Calculated properties

Hg3ZnS4 in P-43m by r²SCAN+rVV10 and r²SCAN => C11 79.4 GPa, C12 60.4 GPa, C44 24.2 GPa
Al3AsTe3 in Cm by r²SCAN+rVV10 and r²SCAN => C11 93.9 GPa, C12 13.7 GPa, C13 23.6 GPa, C22 94.3 GPa, C23 26.5 GPa, C33 79.3 GPa
Li3TaO4 in Pmn21 by DFT (r2SCAN) => C44 39.2 GPa, C55 45.7 GPa, C66 33.6 GPa
Sr4BiO7 in P21 by r²SCAN and HSE06 => C44 39.5 GPa, C55 53.3 GPa, C66 38.9 GPa, C15 -21.3 GPa, C25 -0.2 GPa, C35 -1.1 GPa
Na3LiP2O7 in C2221 by DFT (r2SCAN) => C11 109 GPa, C12 38.0 GPa, C13 34.8 GPa, C22 87.0 GPa, C23 21.6 GPa, C33 104 GPa
Zn3In2Te6 in R3 by r²SCAN+rVV10 and r²SCAN => C11 66.6 GPa, C12 27.7 GPa, C13 16.8 GPa, C33 79.2 GPa, C44 15.1 GPa, C14 0.0 GPa
TlSmP2Se6 in P21 by r²SCAN+rVV10 and r²SCAN => C11 54.8 GPa, C12 21.7 GPa, C13 19.6 GPa, C22 45.8 GPa, C23 22.9 GPa, C33 37.7 GPa
Ag3Sn2Ge3P6 in I-43m by DFT (r2SCAN) => C11 102 GPa, C12 54.4 GPa, C44 49.1 GPa
MgZnTe2 in Cm by r²SCAN+rVV10 and r²SCAN => C44 15.4 GPa, C55 19.2 GPa, C66 14.7 GPa, C15 6.3 GPa, C25 -2.6 GPa, C35 -1.3 GPa
CuNiV4O12 in C2 by r²SCAN+U and HSE06 => C46 -8.1 GPa
PdPt2F9 in C2 by r²SCAN and PBEsol+U => C11 53.6 GPa, C12 5.2 GPa, C13 38.5 GPa, C22 25.1 GPa, C23 14.8 GPa, C33 77.6 GPa
ordered Mg0.2Cd0.8Se in I-4 by r²SCAN+rVV10 and r²SCAN => C11 69.2 GPa, C12 42.8 GPa, C13 47.9 GPa, C33 64.3 GPa, C44 22.1 GPa, C66 17.1 GPa
ordered ZnTe0.8S0.2 in Imm2 by r²SCAN+rVV10 and r²SCAN => C44 36.4 GPa, C55 36.1 GPa, C66 17.3 GPa
HgCdS2 in Pmn21 by r²SCAN+rVV10 and r²SCAN => C11 83.1 GPa, C12 55.4 GPa, C13 48.6 GPa, C22 81.5 GPa, C23 47.6 GPa, C33 93.8 GPa
SiO2 in C2221 by DFT (r2SCAN) => C44 34.2 GPa, C55 26.5 GPa, C66 15.4 GPa
defect chalcopyrite CdGa2S4 in I-4 by DFT (r2SCAN) => C16 2.0 GPa
GdY15O24 in C2 by r²SCAN and HSE06 => C44 74.6 GPa, C55 54.7 GPa, C66 73.1 GPa, C15 -0.1 GPa, C25 -0.1 GPa, C35 0.0 GPa
HoNiSb in F-43m by DFT (r2SCAN) => C11 213 GPa, C12 47.3 GPa, C44 55.3 GPa
BaSrZnN2 in I4mm by DFT (r2SCAN) => C11 103 GPa, C12 29.9 GPa, C13 43.5 GPa, C33 147 GPa, C44 17.9 GPa, C66 41.4 GPa
Ag2In2GeS6 in Cc by DFT (r2SCAN) => C46 -4.2 GPa
B2O3-II by DFT (r2SCAN) => C11 494 GPa, C12 40.5 GPa, C13 48.8 GPa, C22 329 GPa, C23 41.8 GPa, C33 516 GPa
Y2Ag2Te3S in Cm by r²SCAN+rVV10 and r²SCAN => C11 104 GPa, C12 20.7 GPa, C13 38.0 GPa, C22 96.4 GPa, C23 45.4 GPa, C33 72.8 GPa
AgInSiS4 in I-4 by DFT (r2SCAN) => C11 52.9 GPa, C12 22.3 GPa, C13 34.9 GPa, C33 52.0 GPa, C44 20.9 GPa, C66 16.4 GPa
Tl2S5 in P212121 by r²SCAN+rVV10 and r²SCAN => C11 32.7 GPa, C12 10.1 GPa, C13 13.2 GPa, C22 33.3 GPa, C23 15.6 GPa, C33 34.4 GPa